First-principles data

tetragonal Cs2FeF4 (space group I4/mmm) | MS1 | magnetic moment 0.57 μ_B/atom
PtAu5Ag4 (space group P4/mmm), (101) surface, 11.3 Å film | DFT-HSE06 | electron work function 4.55 eV
cubic SrPtIn (space group P213) | DFT-PBEsol | volume 28.3 Å^3/atom
tetragonal Hf3In4 (space group P4/mbm), (100) facet, 15.2 Å film | DFT (LDA) | electron work function 4.06 eV
rhombohedral Mo3S3I (space group R-3) | PBEsol+DMFT | largest local d moment surviving at long times in the paramagnet 0.154 μB | max. d-shell μ_inst 1.725 μB
tetragonal Cu6MnO8 (space group I4/mmm) | DFT-r2SCAN | unit-cell parameter a 6.388 Å | unit-cell parameter c 9.030 Å
monoclinic La2Ru2CGe2 (space group C2/m), Ca dopant on a La site, 1 in 8 | DFT-r2SCAN | energy of substitution 0.71 eV
Au2InSn2Sb (space group R3m), neutral Sb vacancy, 24-atom cell, from the pure elements | vdW-DF-cx (remark: doubtful: it includes the strain energy of another functional's geometry) | E_f 0.63 eV
TaAu, thin (101)-oriented layer, about 12 Å thick ({111} on the underlying cubic axes), with V for the outermost Ta | DFT-HSE06 | magnetic moment 0.69 μ_B/atom
monoclinic Ba4LiCu2AgAs4 (space group Cm) | DFT-HSE06 | density ρ 4.908 g/cm³ | ⟨d_NN⟩ 2.671 Å | unit-cell parameter a 15.26 Å | lattice parameter b 4.865 Å | unit-cell parameter c 9.943 Å | angle β between the conventional lattice vectors a and c 90.08 °
tetragonal Ta4AlGe (space group I422), (100) facet, 6.2 Å film | DFT-r2SCAN | surface energy σ 2.94 J m-2
rhombohedral WTi2VC4 (space group R3m), (11-20) facet, 6.0 Å film | DFT-HSE06 (remark: doubtful: it includes the strain energy of another functional's geometry) | surface energy σ 3.30 J m-2
orthorhombic AgSn5 (space group Fmmm), neutral missing Sn atom (10-fold site), 24-atom cell | DFT-PBEsol | average outward breathing displacement of the defect's nearest neighbours -0.152 Å | largest displacement magnitude among host-lattice atoms 0.244 Å
tetragonal RbLiZnTe2 (space group I-4m2) | DFT-HSE06 | unit-cell parameter a 6.287 Å | lattice parameter b 6.287 Å | unit-cell parameter c 15.31 Å | density ρ 4.534 g/cm³ | ⟨d_NN⟩ 2.957 Å | average distance d_avg from Te to the 4 nearest atoms 2.732 Å
orthorhombic SrCaMgAsSb (space group Cmc21), (100) facet, 4.5 Å film | DFT-r2SCAN | computed bandgap 0.71 eV
gamma-Ge3N4 (space group Fd-3m), Rh dopant on a Ge site (4-fold site), 1 in 12 | DFT-HSE06 (remark: doubtful: it includes the strain energy of another functional's geometry) | energy of substitution 3.99 eV
monoclinic BaSrIn4P4 (space group P2/m) | DFT-r2SCAN | average distance d_avg from Sr to the 6 nearest atoms 3.132 Å | average distance d_avg from Ba to the 6 nearest atoms 3.174 Å
rhombohedral Ta6Fe7 (space group R-3m), (10-11) facet, 12.3 Å film | DFT-r2SCAN | surface energy σ 3.02 J m-2
NbFeSe2 (space group P21/c) | GAM | magnetic moment 0.52 μ_B/atom
RaCa2As2 (space group P-3m1) | PET-MAD-S 1.6 (machine-learned potential) (remark: without LO-TO splitting) | highest optical phonon frequency at Γ 205 cm-1
rhombohedral Co2NiAu6Ga6 (space group R3) | DFT-r2SCAN | average DOS within approximately ±0.4 eV of the Fermi level 0.569 states/eV per atom | formation energy referenced to the P3m1 phases of CoAu2Ga2 and NiAu2Ga2 29.13 meV/atom
stannite Cu2FeSnS4, (100) facet, 5.4 Å film | MACE-MPA-0 (machine-learned potential) (remark: not the ground state) | surface energy σ 0.58 J m-2
tetragonal CaTi2Ir2 (space group I4/mmm), (100) facet, 4.2 Å film | BLYP | electron work function 2.19 eV
3R-YCuO2 | DFT-HSE06 | computed maximum gap around the Fermi energy 3.950 eV | computed energy gap between occupied and unoccupied states 3.950 eV [experiment: YCuO2 (phase not stated): optical gap = 3.5 eV]